Calculated properties

Compound, Symmetry, Case, Functional, Result
Sc2Zr3Zn2 (11-20) surface, R3m, thickness t = 9.5 Å, DFT-PBEsol, work function Φ 3.78 eV
PbZn2CdSSe3, Pmm2, -, hybrid DFT (HSE06), average distance from Zn to its 4 nearest neighbors 2.480 angstrom